Within r²SCAN+rVV10, FeCd3In8Sn4As16 [#119] is found to have a shear modulus of 27 GPa and a Young's modulus of 70 GPa.
AuGeI5 [#15] was studied in r²SCAN+rVV10, where its net magnetic moment equals 0.00 μB/atom.
Rb2HgO2 [I4/mmm] was studied in r²SCAN+rVV10, where its net magnetic moment equals 0.00 μB/atom.
Within HSE06, ordered In0.5Ga1.5O3 [#8] is found to have a formation energy of -1.79 eV/atom.
LaIn4 intermetallic [#74] was studied in r²SCAN, where its density equals 7.43 g/cm³, its energy above competing phases equals 1 meV/atom, its cohesive energy equals 3.18 eV/atom and its states at Fermi level equals 0.42 per eV per atom.
Mg2ZnS3 (magnesium zinc sulfide) [#36] was studied in r²SCAN+U, scaled to measurement, where its energy of Mn²⁺'s emission from r2SCAN+U equals 2.35 eV.
Within HSE06, beta-La2WO6 [P212121] is found to have a theoretical band gap of 4.77 eV.
Within r²SCAN, HfMoAl intermetallic [#38] is found to have a theoretical band gap of 0.00 eV.
Ti18Pt42O [C2/m] (no spin) was studied in r²SCAN, where its theoretical band gap equals 0.00 eV.
Within r²SCAN, Fe4Rh3 intermetallic [#12] is found to have a theoretical band gap of 0.00 eV.
Within r²SCAN, the (221) surface plane of Fe3Ir5 intermetallic [#65] is found to have a surface energy of 2.32 J/m2.
rhombohedral BiAlO3(11-20) surface [#161] was studied in HSE06, as a correction to r²SCAN+rVV10 (remark: a learned potential puts a cut that couldn't be used 0.36 J/m² lower), where its ionisation energy by HSE06 equals 6.88 eV and its electron affinity by HSE06 at the most stable face equals 2.78 eV.
Within r²SCAN+rVV10, cubic lutetium pyrogermanate is found to have a net magnetic moment of 0.00 μB/atom.
Ag2SiS3 [#14] was studied in HSE06, where its theoretical least direct gap equals 2.69 eV, its theoretical band gap with spin-orbit coupling equals 2.52 eV, its density equals 4.25 g/cm³ and its energy above competing phases equals -1 meV/atom. In experiments on it, the density is 4.3988 g/cm³ (monoclinic, calculated from X-ray cell).
Within r²SCAN, Ti3NbAl2 intermetallic [#164] is found to have a bulk modulus of 130 GPa.
Within r²SCAN+rVV10, Nb2Cr2C3 (niobium chromium carbide) [#12] is found to have a net magnetic moment of 0.00 μB/atom.
Within r²SCAN+U, the (011) surface of MnV2O5 [Cmcm] (on: cation) is found to have an adsorption energy of H2O on a metal or metalloid ion of -1.23 eV, an adsorption energy of NH3 on a metal or metalloid ion of -1.59 eV and an adsorption energy of H2O on a metal or metalloid ion less that of NH3 of 0.36 eV.
Within r²SCAN, the (103) surface plane of LaMg5Zn2 intermetallic [#71] (remark: on (103), next to La, Mg and Zn) is found to have a barrier to splitting adsorbed H2 in r2SCAN of 0.23 eV, a barrier to splitting gaseous H2 in r2SCAN of 0.101 eV, an energy of H2's fragments side by side in r2SCAN of -0.79 eV and a transition-state energy for splitting H2 in r2SCAN of 0.10 eV.
The (010) surface plane of Ti2VO4 (titanium vanadium oxide) [#43] was studied in r²SCAN+U+rVV10, where its ionization energy equals 4.00 eV.
Y2Mo2O7 pyrochlore was studied in r²SCAN, where its net magnetic moment equals 0.36 μB/atom.
Within r²SCAN+rVV10, Zr5CuPb3 intermetallic [#193] is found to have a density of 9.75 g/cm³, an energy above competing phases of -45 meV/atom, a cohesive energy of 5.23 eV/atom and a states at Fermi level of 0.67 per eV per atom.
Within r²SCAN, Zr5Sn3N [P63/mcm] is found to have a volume of 19.9 Å³/atom.
Within r²SCAN, Ir2HfSi (iridium hafnium silicide) [#62] is found to have a formation energy of -0.99 eV/atom.
Within r²SCAN, the (331) surface plane of LaMgAl4 intermetallic [#216] is found to have a surface energy of 0.80 J/m2.
Within r²SCAN+U+rVV10, Sc3MoO6 [R-3] is found to have an elongation of the equilibrium shape of 1, a flatness of the equilibrium shape of 1.032, a mean surface energy of the equilibrium shape of 1.71 J/m², a formation energy of a 5 nm particle of -3.264 eV per atom and a sphericity of the equilibrium shape of 0.95.
Pd2Cu2H [P4/mmm] was studied in r²SCAN, where its formation energy equals -0.09 eV/atom.
Within RPA, on RPBE's structures, the (110) surface plane of Hf2NbPb intermetallic [#123] (sites: 2) is found to have an adsorption energy of CO in the RPA of -2.68 eV.
Within r²SCAN+rVV10, YAl [Cmcm] is found to have a density of 3.91 g/cm³, an energy above competing phases of 17 meV/atom, a cohesive energy of 4.51 eV/atom and a states at Fermi level of 0.63 per eV per atom. In experiments on it, the density is 3.921 g/cm³ (X-ray density).
Within r²SCAN, the (131) surface plane of Mg2Pt3In intermetallic [#65] is found to have a surface energy of 1.20 J/m2.
Ta(NS2)8(AsF6)7F6 [C2/m] was studied in HSE06, where its theoretical band gap equals 3.34 eV.
Within r²SCAN, tin dissolved at low concentration in Nb18Ga11Sn intermetallic [#5] (remark: with the Sn on Nb) is found to have a heat of solution of the dopant at saturation of 0.60 eV.
Within r²SCAN, the (21-30) surface plane of Er3CuAl3Si2 (erbium copper aluminum silicide) [#189] is found to have a surface energy of 1.37 J/m2.